{"compound": "amorphous Ga2O3", "system": "O atom (bonded to 3 Ga; 3.83 Å from the defect) at interstitial H (charge -1; as H on metal; nearest metals Ga at 1.6 Å, Ga at 2.0 Å, Ga at 2.7 Å, Ga at 2.8 Å and Ga at 3.2 Å)", "method": "LAK on r2SCAN geometries", "remark": "such values missed their lab check; a learned potential made the glass; usually not the lowest form at this charge", "quadrupole coupling C_Q of ¹⁷O [MHz]": 5.23}
{"compound": "a-InGaZnO4", "system": "O atom (bonded to 1 In, 1 Ga and 2 Zn; 3.34 Å from the defect) at an O vacancy holding one H (charge +1; as H on metal; the missing O was bonded to 1 In, 1 Ga and 1 Zn; nearest metals Ga at 1.7 Å, Zn at 2.1 Å, In at 2.3 Å, Zn at 2.8 Å and Zn at 3.0 Å)", "method": "LAK on r2SCAN geometries", "remark": "such values missed their lab check; a learned potential made the glass; the sign means little, as η is near 1", "quadrupole coupling C_Q of ¹⁷O [MHz]": -3.24}
{"compound": "amorphous multicomponent oxide with In, Ga and Zn cations in a mole ratio of 1:1:4", "system": "O atom (bonded to 1 In, 1 Ga and 1 Zn; 3.34 Å from the defect) at an O vacancy holding one H (charge +1; as H on metal; the missing O was bonded to 1 In and 2 Zn; nearest metals Zn at 1.8 Å, In at 2.0 Å, Zn at 3.0 Å, Zn at 3.1 Å and Ga at 3.1 Å)", "method": "LAK on r2SCAN geometries", "remark": "such values missed their lab check; a learned potential made the glass", "quadrupole coupling C_Q of ¹⁷O [MHz]": 4.48}
{"compound": "amorphous multicomponent oxide with In, Ga and Zn cations in a mole ratio of 3:1:2", "system": "O atom (bonded to 3 In at 2.04 to 2.36 Å), defect-free, melt-quenched sample 2", "method": "HSE06 on r2SCAN geometries", "remark": "such values missed their lab check; a learned potential made the glass", "quadrupole coupling C_Q of ¹⁷O [MHz]": 5.40}
{"compound": "amorphous multicomponent oxide with In, Ga and Zn cations in a mole ratio of 1:2:1", "system": "O atom (bonded to 2 Ga and 1 Zn; 3.17 Å from the defect) at interstitial H (charge -1; as H on metal; nearest metals Zn at 1.6 Å, Ga at 1.8 Å, In at 3.1 Å, Ga at 3.2 Å and Ga at 3.2 Å)", "method": "DFT (r2SCAN)", "remark": "such values missed their lab check; a learned potential made the glass; usually not the lowest form at this charge", "quadrupole coupling C_Q of ¹⁷O [MHz]": 3.89, "field-gradient asymmetry η": 0.23}
{"compound": "amorphous multicomponent oxide with In, Ga and Zn cations in a mole ratio of 2:2:1", "system": "O atom (bonded to 1 In and 2 Ga; 3.40 Å from the defect) at interstitial H (charge -1; as a hydroxyl; nearest metals Zn at 2.3 Å, Ga at 2.4 Å, Ga at 2.4 Å, In at 2.8 Å and In at 2.9 Å)", "method": "HSE06 on r2SCAN geometries", "remark": "such values missed their lab check; a learned potential made the glass; it may ionize in a larger cell; metals trap two of the electrons, and in HSE06 such forms are almost never as stable as charge +1", "quadrupole coupling C_Q of ¹⁷O [MHz]": 4.93}
{"compound": "amorphous In-Ga oxide (In:Ga = 3:1)", "system": "O atom (bonded to 2 In and 1 Ga at 1.89 to 2.19 Å), defect-free, quenched sample 4", "method": "r2SCAN with semicore states", "remark": "such values missed their lab check; a learned potential made the glass", "quadrupole coupling C_Q of ¹⁷O [MHz]": 2.56}
{"compound": "amorphous In-Ga-Zn oxide (In:Ga:Zn = 2:1:2)", "system": "O atom (bonded to 1 In, 1 Ga and 1 Zn; 3.77 Å from the defect) at interstitial H (charge +1; as a hydroxyl; nearest metals Zn at 2.4 Å, In at 2.5 Å, Ga at 2.5 Å, Ga at 2.5 Å and Zn at 2.6 Å)", "method": "LAK on r2SCAN geometries", "remark": "such values missed their lab check; a learned potential made the glass", "quadrupole coupling C_Q of ¹⁷O [MHz]": 4.31}
{"compound": "indium zinc oxide (amorphous, 1 In per 1 Zn)", "system": "O atom (bonded to 1 In and 3 Zn; 3.56 Å from the defect) at interstitial H (charge -1; as H on metal; nearest metals Zn at 1.6 Å, In at 1.9 Å, Zn at 2.4 Å, Zn at 2.7 Å and In at 2.8 Å)", "method": "DFT (r2SCAN)", "remark": "such values missed their lab check; a learned potential made the glass; usually not the lowest form at this charge", "quadrupole coupling C_Q of ¹⁷O [MHz]": 3.32, "field-gradient asymmetry η": 0.61}
{"compound": "indium zinc oxide (amorphous, 1 In per 5 Zn)", "system": "O atom (bonded to 1 In and 3 Zn; 3.96 Å from the defect) at an O vacancy holding one H (charge +1; as H on metal; the missing O was bonded to 4 Zn; nearest metals Zn at 1.8 Å, Zn at 1.8 Å, Zn at 2.4 Å, Zn at 2.9 Å and Zn at 3.1 Å)", "method": "LAK on r2SCAN geometries", "remark": "such values missed their lab check; a learned potential made the glass", "quadrupole coupling C_Q of ¹⁷O [MHz]": 2.77}
{"compound": "amorphous multicomponent oxide with In, Ga and Zn cations in a mole ratio of 4:2:3", "system": "O atom (bonded to 3 In; 2.53 Å from the defect) at interstitial H (charge +1; as a hydroxyl; nearest metals In at 2.6 Å, In at 2.6 Å, In at 2.7 Å, Ga at 2.8 Å and In at 3.0 Å)", "method": "HSE06 on r2SCAN geometries", "remark": "such values missed their lab check; a learned potential made the glass", "quadrupole coupling C_Q of ¹⁷O [MHz]": 5.99}
{"compound": "amorphous In-Zn oxide (In:Zn = 1:3)", "system": "O atom (bonded to 2 In and 2 Zn; 2.75 Å from the defect) at an O vacancy (charge +2; the missing O was bonded to 2 In and 1 Zn; nearest metals In at 2.3 Å, Zn at 2.3 Å, In at 2.7 Å, Zn at 2.8 Å and Zn at 2.9 Å)", "method": "DFT (r2SCAN)", "remark": "such values missed their lab check; a learned potential made the glass", "quadrupole coupling C_Q of ¹⁷O [MHz]": -1.89, "field-gradient asymmetry η": 0.50}